Computed values

formula, system, functional, remark, result
"dehydrated a-SiO2 (strained, exposed Si sites, 1.4 free OH nm⁻²)", "C atom (bonded to 2 H, O and C) of intact adsorbed SiMe3(OEt), adsorbed at a surface density of 0.69 × 10¹⁴ per cm²", HSE06 ΔSCF on r2SCAN+rVV10 geometries, "its lab check passed, but had no case like this; one small patch, and a learned potential made the glass; the surface is metastable, as it has a lower form", "C 1s binding energy (referenced to the vacuum level of the adsorbate-free surface, calibrated to one measured line) 293.05 eV"
"Ru(0001), with a quarter layer of O in hcp hollows (2×2)", "C atom (bonded to 3 H and C) of intact adsorbed Si(nPr)Cl3, coverage 0.99 per nm²", r2SCAN ΔSCF on r2SCAN+rVV10 geometries, "its lab check passed, but had no case like this; at best metastable, as a reacted form is lower", "C 1s core-level binding energy (CLBE, Fermi-level reference, aligned to one measured peak) 284.24 eV"